We ran DFT-r2SCAN on Li8SrCd4 intermetallic (I4/mmm, #139) and found that its interband contribution to ε2 at 0.5 eV is 48, its interband contribution to ε2 at 0.75 eV is 27, its interband contribution to ε2 at 1 eV is 19, its interband contribution to ε2 at 1.25 eV is 19, its interband contribution to ε2 at 1.5 eV is 14 and its interband contribution to ε2 at 2 eV is 6.0.